Simulation summary

Calculations on the vacancy–silicon complex (V_{In}–Si_{Ga}) in CuAu-I ordered In0.5Ga0.5As (In and Ga in alternate (001) planes (the real alloy is mostly random), charge 0, C1 symmetry, local vibrational mode: the 3rd highest of 3) with DFT (r2SCAN) yield a mode kinetic energy fraction on the defect Si of 0.82, a fractional contribution to the mode's kinetic energy from the larger contributor of 2 arsenic atoms 2.42 Å from the defect's silicon of 0.07, a squared amplitude of the normalised mass-weighted eigenvector on one As atom at a distance of 2.43 Å from the defect Si of 0.05, a fractional contribution to the mode's kinetic energy from the smaller contributor of 2 arsenic atoms 2.42 Å from the defect's silicon of 0.03 and a polar angle θ of the displacement relative to c (defect Si) of 79 degrees.
Calculations on the phosphorus–beryllium complex (P_{In}–Be_{In}) in indium phosphide (InP) (charge +1, Cs symmetry, local vibrational mode: the highest of 14 found about its light atoms) with DFT (r2SCAN) (remark: further local modes may be missing; the cell may be too small) yield a mode kinetic energy fraction on the defect Be of 0.83, a fraction of the mode's kinetic energy on a P atom 2.22 Å from the defect's Be atom (larger fraction of 2 such atoms) of 0.08, a lower of the kinetic energy distribution (KED) fractions for the 2 phosphorus atoms 2.22 Å from the defect's beryllium of 0.08 and an angle between ⟨110⟩ and the displacement of the defect Be atom of 0 degrees.
Calculations on the silicon–magnesium complex (Si_{Ga}–Mg_{Ga}) in gallium nitride (GaN) (charge 0, C1 symmetry, local vibrational mode: the 2nd highest of 9, mainly a stretch of N-Si) with DFT (r2SCAN) (remark: may lie within the host's longitudinal optical band) yield a squared amplitude of the normalised mass-weighted eigenvector on one N atom at a distance of 1.78 Å from the defect Si of 0.58, a mode kinetic energy fraction on the defect Si of 0.15, a fractional contribution to the mode's kinetic energy from the larger contributor of 2 nitrogen atoms 1.79 Å from the defect's silicon of 0.02 and a fractional contribution to the mode's kinetic energy from the smaller contributor of 2 nitrogen atoms 1.79 Å from the defect's silicon of 0.02.
With DFT (r2SCAN), we obtain for Al on C's site next to interstitial C in C (Fd-3m) (charge -2, Cs symmetry, local vibrational mode: the 3rd highest of 5 found about its light atoms, mostly of atoms other than the defect's C) (remark: the defect has a further local mode, which wasn't calculated) a squared amplitude of the mode's normalized mass-weighted eigenvector on one C atom 1.39 Å from the defect's C of 0.42, a largest single-atom fractional contribution to the kinetic energy of the mode among 4 nearby carbon atoms of 0.23, a mode kinetic energy fraction on the 2nd-largest contributor of 4 nearby C atoms of 0.15, a squared amplitude of the mode's normalized mass-weighted eigenvector on one C atom 1.32 Å from the defect's C of 0.09, a fractional contribution of a nearby carbon atom to the kinetic energy of the mode (3rd highest of 4 such contributions) of 0.03 and a fraction of the mode's kinetic energy on a nearby C atom (4th largest contribution among 4 such atoms) of 0.03.
With DFT (r2SCAN), we obtain for the vacancy–nitrogen complex (V_{Al}–N_{O}) in θ-alumina (C2/m) (charge +4, at a 3-fold site of O, Cs symmetry, local vibrational mode: the 2nd highest of 3) (remark: the structure may be metastable in r2SCAN) a mode kinetic energy fraction on the defect N of 0.71, a fractional contribution to the mode's kinetic energy from the larger contributor of 2 oxygen atoms 1.25 Å from the defect's nitrogen of 0.14 and a fractional contribution to the mode's kinetic energy from the smaller contributor of 2 oxygen atoms 1.25 Å from the defect's nitrogen of 0.12.
Calculations on the scandium–boron complex (Sc_{Si}–B_{Si}) in 4H-silicon carbide (4H polytype, charge 0, C1 symmetry, local vibrational mode: the 2nd highest of 3, mostly of atoms other than the defect's B, in a phonon gap) with DFT (r2SCAN) yield a fraction of the mode's kinetic energy on a C atom 1.61 Å from the defect's B atom of 0.28, a kinetic energy distribution (KED) fraction for one carbon atom in the vicinity of the defect of 0.20, a fraction of the mode's kinetic energy on a C atom 1.67 Å from the defect's B atom of 0.06, a fraction of the mode's kinetic energy on a C atom 1.84 Å from the defect's B atom of 0.04, a fraction of the mode's kinetic energy on a C atom 1.68 Å from the defect's B atom of 0.03 and a mode kinetic energy fraction on the defect B of 0.02.
With DFT (r2SCAN), we obtain for the hydrogen–sodium complex (H_{i}–Na_{Sn}) in alpha-tin monoxide (P4/nmm) (charge 0, C1 symmetry, local vibrational mode: the 3rd highest of 3, a bend or wag of H across its bond to O) a mode kinetic energy fraction on the defect H of 0.94, a squared amplitude of the normalised mass-weighted eigenvector on one O atom at a distance of 0.98 Å from the defect H of 0.04 and a polar angle θ of the displacement relative to c (defect H) of 56 degrees.
Calculations on the titanium–boron complex (Ti_{Hf}–B_{Si}) in hafnon (hafnium silicate) (charge -1, C2v symmetry, local vibrational mode: the 3rd highest of 4, in a phonon gap) with DFT (r2SCAN) yield a mode kinetic energy fraction on the defect B of 0.65, a fractional contribution to the mode's kinetic energy from the larger contributor of 2 oxygen atoms 1.52 Å from the defect's boron of 0.07, a fractional contribution to the mode's kinetic energy from the smaller contributor of 2 oxygen atoms 1.52 Å from the defect's boron of 0.07, a fractional contribution to the mode's kinetic energy from the larger contributor of 2 oxygen atoms 1.48 Å from the defect's boron of 0.03, a fractional contribution to the mode's kinetic energy from the smaller contributor of 2 oxygen atoms 1.48 Å from the defect's boron of 0.03 and a kinetic energy distribution (KED) fraction for one titanium atom in the vicinity of the defect of 0.02.
Calculations on the nitrogen–aluminum complex (N_{O}–Al_{La}) in hexagonal lanthanum oxide (charge -1, at a 4-fold site of O, C1 but nearly Cs symmetry, local vibrational mode: the highest of 4, shared by the defect's Al and N) with DFT (r2SCAN) yield a mode kinetic energy fraction on the defect N of 0.72, a mode kinetic energy fraction on the defect Al of 0.21, a squared amplitude of the normalised mass-weighted eigenvector on one O atom at a distance of 1.84 Å from the defect Al of 0.03 and a polar angle θ of the displacement relative to c (defect N) of 78 degrees.
Calculations on O on As's site next to O on As's site in zinc-blende AlAs (F-43m) (charge +2, C2v symmetry, local vibrational mode: the 2nd highest of 10 found about its light atoms, shared by the defect's O and O) with DFT (r2SCAN) (remark: further local modes may be missing) yield a fractional contribution to the mode's kinetic energy from the defect's other oxygen atom of 0.34, a kinetic energy distribution (KED) fraction for one of the two O atoms in the defect of 0.33, a squared amplitude of the normalised mass-weighted eigenvector on one Al atom at a distance of 1.90 Å from the defect O of 0.23, a fractional contribution to the mode's kinetic energy from the larger contributor of 2 aluminum atoms 1.94 Å from the defect's oxygen of 0.02, a fractional contribution to the mode's kinetic energy from the smaller contributor of 2 aluminum atoms 1.94 Å from the defect's oxygen of 0.02 and a tilt of the oscillation direction away from ⟨111⟩ for the other O atom of the defect complex of 15 degrees.
With DFT (r2SCAN), we obtain for the silicon–hafnium complex (Si_{Ge}–Hf_{Ge}) in α-quartz germanium dioxide (charge 0, C1 symmetry, local vibrational mode: the 9th highest of 9, in a phonon gap) a mode kinetic energy fraction on the 2nd-largest contributor of 3 nearby Ge atoms of 0.05 and a fractional contribution of a nearby germanium atom to the kinetic energy of the mode (3rd highest of 3 such contributions) of 0.03.
Calculations on the phosphorus self-interstitial (P_{i}) in gallium phosphide (GaP) (charge -1, C2 symmetry, local vibrational mode: the highest of 4 found about its light atoms, mainly a stretch of P-P) with DFT (r2SCAN) yield a squared amplitude of the mode's normalized mass-weighted eigenvector on one P atom 2.12 Å from the defect's P of 0.48, a mode kinetic energy fraction on the defect P of 0.48 and an angle between ⟨110⟩ and the displacement of the defect P atom of 21 degrees.